## gaseous GaH2Br, name: bromodihydridogallium
binary-encounter-Bethe (BEB) theory on Hartree-Fock orbitals with an ωB97M-V threshold results
remark: not checked against measurements
total electron ionization cross section at 12 eV: 0.324 Å²
total electron ionization cross section at 15 eV: 1.63 Å²
total electron ionization cross section at 20 eV: 3.65 Å²
total electron ionization cross section at 30 eV: 6.04 Å²
total electron ionization cross section at 50 eV: 7.66 Å²
total electron ionization cross section at 70 eV: 7.82 Å²

## gaseous hfac, name: the neutral radical of the hexafluoroacetylacetonato ligand
binary-encounter-Bethe (BEB) theory on Hartree-Fock orbitals with an ωB97M-V threshold results
remark: not checked against measurements
total electron ionization cross section at 12 eV: 0.0513 Å²
total electron ionization cross section at 15 eV: 0.334 Å²
total electron ionization cross section at 20 eV: 1.42 Å²
total electron ionization cross section at 30 eV: 5.57 Å²
total electron ionization cross section at 50 eV: 10.9 Å²
total electron ionization cross section at 70 eV: 13.3 Å²

## gaseous IrO2Cl, name: chlorodioxoiridium
binary-encounter-Bethe (BEB) theory on Hartree-Fock orbitals with an ωB97M-V threshold results
remark: not checked against measurements; its ionization threshold is unsure; Hartree-Fock's electronic state may differ from DFT's
total electron ionization cross section at 12 eV: 0.107 Å²
total electron ionization cross section at 15 eV: 0.611 Å²
total electron ionization cross section at 20 eV: 2.36 Å²
total electron ionization cross section at 30 eV: 5.43 Å²
total electron ionization cross section at 50 eV: 8.32 Å²
total electron ionization cross section at 70 eV: 9.22 Å²

## gaseous AlF2I, name: difluoroiodoaluminium
binary-encounter-Bethe (BEB) theory on Hartree-Fock orbitals with an ωB97M-V threshold results
remark: not checked against measurements
total electron ionization cross section at 12 eV: 0.407 Å²
total electron ionization cross section at 15 eV: 1.56 Å²
total electron ionization cross section at 20 eV: 3.35 Å²
total electron ionization cross section at 30 eV: 6.06 Å²
total electron ionization cross section at 50 eV: 8.14 Å²
total electron ionization cross section at 70 eV: 8.57 Å²

## gaseous PtBr2, name: platinum dibromide
binary-encounter-Bethe (BEB) theory on Hartree-Fock orbitals with an ωB97M-V threshold results
remark: not checked against measurements; Hartree-Fock's electronic state may differ from DFT's
total electron ionization cross section at 12 eV: 0.340 Å²
total electron ionization cross section at 15 eV: 2.15 Å²
total electron ionization cross section at 20 eV: 5.26 Å²
total electron ionization cross section at 30 eV: 9.16 Å²
total electron ionization cross section at 50 eV: 12.0 Å²
total electron ionization cross section at 70 eV: 12.5 Å²

## gaseous BrCN, name: cyanogen bromide
binary-encounter-Bethe (BEB) theory on Hartree-Fock orbitals with an ωB97M-V threshold results
remark: not checked against measurements
total electron ionization cross section at 12 eV: 0.0437 Å²
total electron ionization cross section at 15 eV: 0.619 Å²
total electron ionization cross section at 20 eV: 2.08 Å²
total electron ionization cross section at 30 eV: 4.22 Å²
total electron ionization cross section at 50 eV: 6.02 Å²
total electron ionization cross section at 70 eV: 6.43 Å²

## gaseous Me2SO2, name: dimethyl sulfone
binary-encounter-Bethe (BEB) theory on Hartree-Fock orbitals with an ωB97M-V threshold results
remark: not checked against measurements
total electron ionization cross section at 12 eV: 0.0913 Å²
total electron ionization cross section at 15 eV: 0.571 Å²
total electron ionization cross section at 20 eV: 2.28 Å²
total electron ionization cross section at 30 eV: 5.71 Å²
total electron ionization cross section at 50 eV: 9.10 Å²
total electron ionization cross section at 70 eV: 10.2 Å²

## gaseous BiBr3, name: bismuth tribromide
binary-encounter-Bethe (BEB) theory on Hartree-Fock orbitals with an ωB97M-V threshold results
remark: not checked against measurements
total electron ionization cross section at 12 eV: 0.677 Å²
total electron ionization cross section at 15 eV: 3.55 Å²
total electron ionization cross section at 20 eV: 7.87 Å²
total electron ionization cross section at 30 eV: 12.7 Å²
total electron ionization cross section at 50 eV: 15.9 Å²
total electron ionization cross section at 70 eV: 15.9 Å²

## gaseous Cl2O, name: dichlorine monoxide
binary-encounter-Bethe (BEB) theory on Hartree-Fock orbitals with an ωB97M-V threshold results
remark: not checked against measurements
total electron ionization cross section at 12 eV: 0.104 Å²
total electron ionization cross section at 15 eV: 0.751 Å²
total electron ionization cross section at 20 eV: 2.25 Å²
total electron ionization cross section at 30 eV: 4.63 Å²
total electron ionization cross section at 50 eV: 6.77 Å²
total electron ionization cross section at 70 eV: 7.33 Å²

## gaseous SnF4(PMe3), name: tetrafluoro(trimethylphosphine)tin
binary-encounter-Bethe (BEB) theory on Hartree-Fock orbitals with an ωB97M-V threshold results
remark: not checked against measurements
total electron ionization cross section at 12 eV: 0.159 Å²
total electron ionization cross section at 15 eV: 0.547 Å²
total electron ionization cross section at 20 eV: 3.10 Å²
total electron ionization cross section at 30 eV: 8.69 Å²
total electron ionization cross section at 50 eV: 14.3 Å²
total electron ionization cross section at 70 eV: 16.2 Å²

## gaseous VO2F, name: fluorodioxovanadium
binary-encounter-Bethe (BEB) theory on Hartree-Fock orbitals with an ωB97M-V threshold results
remark: not checked against measurements; its ionization threshold is unsure; Hartree-Fock's electronic state may differ from DFT's
total electron ionization cross section at 12 eV: 0.00575 Å²
total electron ionization cross section at 15 eV: 0.205 Å²
total electron ionization cross section at 20 eV: 1.19 Å²
total electron ionization cross section at 30 eV: 3.16 Å²
total electron ionization cross section at 50 eV: 5.19 Å²
total electron ionization cross section at 70 eV: 6.02 Å²

## gaseous RhF(OH), name: fluoro(hydroxo)rhodium
binary-encounter-Bethe (BEB) theory on Hartree-Fock orbitals with an ωB97M-V threshold results
remark: not checked against measurements; Hartree-Fock's electronic state may differ from DFT's
total electron ionization cross section at 12 eV: 0.0774 Å²
total electron ionization cross section at 15 eV: 0.467 Å²
total electron ionization cross section at 20 eV: 1.74 Å²
total electron ionization cross section at 30 eV: 3.99 Å²
total electron ionization cross section at 50 eV: 6.15 Å²
total electron ionization cross section at 70 eV: 6.95 Å²

## gaseous SF2, name: sulfur difluoride
binary-encounter-Bethe (BEB) theory on Hartree-Fock orbitals with an ωB97M-V threshold results
remark: not checked against measurements
total electron ionization cross section at 12 eV: 0.207 Å²
total electron ionization cross section at 15 eV: 0.549 Å²
total electron ionization cross section at 20 eV: 1.12 Å²
total electron ionization cross section at 30 eV: 2.56 Å²
total electron ionization cross section at 50 eV: 4.09 Å²
total electron ionization cross section at 70 eV: 4.67 Å²

## gaseous MeOH, name: methanol
binary-encounter-Bethe (BEB) theory on Hartree-Fock orbitals with an ωB97M-V threshold results
remark: not checked against measurements
total electron ionization cross section at 12 eV: 0.0817 Å²
total electron ionization cross section at 15 eV: 0.385 Å²
total electron ionization cross section at 20 eV: 1.23 Å²
total electron ionization cross section at 30 eV: 2.79 Å²
total electron ionization cross section at 50 eV: 4.28 Å²
total electron ionization cross section at 70 eV: 4.73 Å²

## gaseous PH2(OMe), name: methoxyphosphine
binary-encounter-Bethe (BEB) theory on Hartree-Fock orbitals with an ωB97M-V threshold results
remark: not checked against measurements
total electron ionization cross section at 12 eV: 0.343 Å²
total electron ionization cross section at 15 eV: 1.11 Å²
total electron ionization cross section at 20 eV: 2.77 Å²
total electron ionization cross section at 30 eV: 5.41 Å²
total electron ionization cross section at 50 eV: 7.63 Å²
total electron ionization cross section at 70 eV: 8.13 Å²

## gaseous Ga(OMe)3, name: trimethoxogallium
binary-encounter-Bethe (BEB) theory on Hartree-Fock orbitals with an ωB97M-V threshold results
remark: not checked against measurements
total electron ionization cross section at 12 eV: 0.320 Å²
total electron ionization cross section at 15 eV: 1.45 Å²
total electron ionization cross section at 20 eV: 4.26 Å²
total electron ionization cross section at 30 eV: 9.11 Å²
total electron ionization cross section at 50 eV: 13.7 Å²
total electron ionization cross section at 70 eV: 15.2 Å²

## gaseous ZnMe(OSiH3), name: methyl(siloxo)zinc
binary-encounter-Bethe (BEB) theory on Hartree-Fock orbitals with an ωB97M-V threshold results
remark: not checked against measurements
total electron ionization cross section at 12 eV: 0.257 Å²
total electron ionization cross section at 15 eV: 1.26 Å²
total electron ionization cross section at 20 eV: 3.68 Å²
total electron ionization cross section at 30 eV: 7.14 Å²
total electron ionization cross section at 50 eV: 10.1 Å²
total electron ionization cross section at 70 eV: 10.8 Å²

## gaseous AlHMeCl, name: chlorohydrido(methyl)aluminium
binary-encounter-Bethe (BEB) theory on Hartree-Fock orbitals with an ωB97M-V threshold results
remark: not checked against measurements
total electron ionization cross section at 12 eV: 0.192 Å²
total electron ionization cross section at 15 eV: 1.20 Å²
total electron ionization cross section at 20 eV: 3.71 Å²
total electron ionization cross section at 30 eV: 6.85 Å²
total electron ionization cross section at 50 eV: 9.14 Å²
total electron ionization cross section at 70 eV: 9.43 Å²

## gaseous N2H4, name: hydrazine
binary-encounter-Bethe (BEB) theory on Hartree-Fock orbitals with an ωB97M-V threshold results
remark: not checked against measurements
total electron ionization cross section at 12 eV: 0.263 Å²
total electron ionization cross section at 15 eV: 0.812 Å²
total electron ionization cross section at 20 eV: 1.74 Å²
total electron ionization cross section at 30 eV: 3.37 Å²
total electron ionization cross section at 50 eV: 4.87 Å²
total electron ionization cross section at 70 eV: 5.28 Å²

## gaseous RuF2Cl, name: chlorodifluororuthenium
binary-encounter-Bethe (BEB) theory on Hartree-Fock orbitals with an ωB97M-V threshold results
remark: not checked against measurements; Hartree-Fock's electronic state may differ from DFT's
total electron ionization cross section at 12 eV: 0.0741 Å²
total electron ionization cross section at 15 eV: 0.625 Å²
total electron ionization cross section at 20 eV: 2.15 Å²
total electron ionization cross section at 30 eV: 4.95 Å²
total electron ionization cross section at 50 eV: 7.63 Å²
total electron ionization cross section at 70 eV: 8.53 Å²

## gaseous GaO(OH), name: hydroxooxogallium
binary-encounter-Bethe (BEB) theory on Hartree-Fock orbitals with an ωB97M-V threshold results
remark: not checked against measurements
total electron ionization cross section at 12 eV: 0.339 Å²
total electron ionization cross section at 15 eV: 0.980 Å²
total electron ionization cross section at 20 eV: 2.20 Å²
total electron ionization cross section at 30 eV: 3.98 Å²
total electron ionization cross section at 50 eV: 5.68 Å²
total electron ionization cross section at 70 eV: 6.26 Å²

## gaseous [InCl3]2, name: indium trichloride dimer
binary-encounter-Bethe (BEB) theory on Hartree-Fock orbitals with an ωB97M-V threshold results
remark: not checked against measurements
total electron ionization cross section at 12 eV: 0.0698 Å²
total electron ionization cross section at 15 eV: 2.26 Å²
total electron ionization cross section at 20 eV: 8.04 Å²
total electron ionization cross section at 30 eV: 15.6 Å²
total electron ionization cross section at 50 eV: 22.1 Å²
total electron ionization cross section at 70 eV: 23.6 Å²

## gaseous FeOF, name: fluorooxoiron
binary-encounter-Bethe (BEB) theory on Hartree-Fock orbitals with an ωB97M-V threshold results
remark: not checked against measurements; its ionization threshold is unsure; Hartree-Fock's electronic state may differ from DFT's; a ground state's spin is unsure
total electron ionization cross section at 12 eV: 0.0120 Å²
total electron ionization cross section at 15 eV: 0.133 Å²
total electron ionization cross section at 20 eV: 0.931 Å²
total electron ionization cross section at 30 eV: 2.44 Å²
total electron ionization cross section at 50 eV: 4.05 Å²
total electron ionization cross section at 70 eV: 4.73 Å²

## gaseous MnCl2, name: manganese dichloride
binary-encounter-Bethe (BEB) theory on Hartree-Fock orbitals with an ωB97M-V threshold results
remark: not checked against measurements; its ionization threshold is unsure; Hartree-Fock's electronic state may differ from DFT's
total electron ionization cross section at 12 eV: 0.0950 Å²
total electron ionization cross section at 15 eV: 1.39 Å²
total electron ionization cross section at 20 eV: 3.73 Å²
total electron ionization cross section at 30 eV: 6.67 Å²
total electron ionization cross section at 50 eV: 8.98 Å²
total electron ionization cross section at 70 eV: 9.40 Å²